compound  space group  functional  remark  surface formation energy [J/m²]
LuCuZn2Te4(0001) surface  R3m, No. 160  r²SCAN+rVV10  may be polar  0.58